At the HSE06 level, Cs₃K₂AgSb₂ (space group R3̄m) (-4.5% biaxial strain in the (0001) plane) shows an out-of-plane strain normal to (0001) of 1.593 %.

At the r2SCAN+D3(BJ) level, TiSe2 (space group P63mc) (+0.8% biaxial strain in the (0001) plane) shows an out-of-plane strain normal to (0001) of -0.442 %.

According to r2SCAN, RbScTe₂ (space group P6₃/mmc) (-0.8% biaxial strain in the (0001) plane) has an out-of-plane strain normal to (0001) of 0.501 %.

At the r2SCAN level, In₃Al₂P₂Sb₃ (space group R3m) (-1.5% biaxial strain in the (0001) plane) shows an out-of-plane strain normal to (0001) of 0.839 %.

According to r2SCAN, GeSi₃ (space group R3m) (+1.6% biaxial strain in the (0001) plane) has an out-of-plane strain normal to (0001) of -0.586 %.

At the r2SCAN level, Ga4B2As3Sb3 (space group P3m1) (+0.5% biaxial strain in the (0001) plane) shows an out-of-plane strain normal to (0001) of -0.188 %.

At the rVV10 level, ZrNb2ReS8 (space group P3m1) (-0.8% biaxial strain in the (0001) plane) shows an out-of-plane strain normal to (0001) of 0.254 %.

According to HSE06+D3, Ca2In2S5 (space group P-3m1) (-0.8% biaxial strain in the (0001) plane) has an out-of-plane strain normal to (0001) of 0.622 %.

At the r2SCAN level, SnGe (space group R-3m) (-2% biaxial strain in the (0001) plane) shows an out-of-plane strain normal to (0001) of 1.139 %.

According to r2SCAN, ZnNbF6 (space group P312) (+2.4% biaxial strain in the (0001) plane) has an out-of-plane strain normal to (0001) of -1.849 %.

According to r2SCAN, ferroelectric lithium metaniobate (space group R3c) (+2% biaxial strain in the (0001) plane) has an out-of-plane strain normal to (0001) of -1.066 %.

At the r2SCAN+D3(BJ) level, HfSeTe (space group P3m1) (+1% biaxial strain in the (0001) plane) shows an out-of-plane strain normal to (0001) of -0.462 %.

According to HSE06, InGa₃P₃As (space group R3m) (-1% biaxial strain in the (0001) plane) has an out-of-plane strain normal to (0001) of 0.463 %.

At the PBEsol level, Sc₃AlN₄ (space group R3̄m) (+2% biaxial strain in the (0001) plane) shows an out-of-plane strain normal to (0001) of -0.830 %.

According to r2SCAN, CaMgTe₂ (space group R3̄m) (-3.6% biaxial strain in the (0001) plane) has an out-of-plane strain normal to (0001) of 2.463 %.

At the HSE06 level, Mg₂Cd₅STe₆ (space group R3m) (-1.2% biaxial strain in the (0001) plane) shows an out-of-plane strain normal to (0001) of 0.950 %.

At the r2SCAN+D3(BJ) level, HfSSe (space group P3m1) (-1% biaxial strain in the (0001) plane) shows an out-of-plane strain normal to (0001) of 0.427 %.

At the r2SCAN level, PbSnS₂ (space group R3̄m) (+1% biaxial strain in the (0001) plane) shows an out-of-plane strain normal to (0001) of -1.109 %.

According to HSE06, SnB2TiS6 (space group R-3) (+1% biaxial strain in the (0001) plane) has an out-of-plane strain normal to (0001) of -1.309 %.

According to r2SCAN, GeC (germanium carbide) (space group R3̄m) (-1.5% biaxial strain in the (0001) plane) has an out-of-plane strain normal to (0001) of 0.239 %.

At the r2SCAN level, MgAgCl3 (space group R-3) (+3% biaxial strain in the (0001) plane) (remark: doubtful: two programs disagree under PBEsol) shows an out-of-plane strain normal to (0001) of -3.813 %.

According to r2SCAN, La₄Ti₃O₁₂ (space group R3̄) (+1.5% biaxial strain in the (0001) plane) has an out-of-plane strain normal to (0001) of -1.130 %.

According to r2SCAN, MgYAu2Cd2 (space group P-3m1) (+0.5% biaxial strain in the (0001) plane) has an out-of-plane strain normal to (0001) of -0.413 %.

At the r2SCAN+D3(BJ) level, 1T-hafnium(IV) sulfide (space group P3̄m1) (+1.5% biaxial strain in the (0001) plane) shows an out-of-plane strain normal to (0001) of -0.655 %.

At the r2SCAN level, SnGeSSe (space group R3m) (+1.5% biaxial strain in the (0001) plane) shows an out-of-plane strain normal to (0001) of -2.588 %.

According to r2SCAN+D3(BJ), Hf₃S₂Se₂Te₂ (space group P3m1) (-1.5% biaxial strain in the (0001) plane) has an out-of-plane strain normal to (0001) of 0.711 %.

At the r2SCAN level, In₅AlAs₂Sb₄ (space group P3m1) (+2% biaxial strain in the (0001) plane) shows an out-of-plane strain normal to (0001) of -1.114 %.

According to HSE06+D3, As2Se3 (space group R-3m) (+3.6% biaxial strain in the (0001) plane) has an out-of-plane strain normal to (0001) of -3.538 %.

At the HSE06 level, Cd₄SSe₃ (space group R3m) (+2% biaxial strain in the (0001) plane) shows an out-of-plane strain normal to (0001) of -1.636 %.

According to r2SCAN, Ga₅Al₂P₃Sb₄ (space group R3m) (-3% biaxial strain in the (0001) plane) has an out-of-plane strain normal to (0001) of 1.417 %.

According to r2SCAN+D3(BJ), ScI₃ (scandium(III) iodide) (space group R3̄) (-1.5% biaxial strain in the (0001) plane) has an out-of-plane strain normal to (0001) of 0.571 %.

At the r2SCAN level, In₂Ga₂As₃Sb (space group P3m1) (+0.5% biaxial strain in the (0001) plane) shows an out-of-plane strain normal to (0001) of -0.216 %.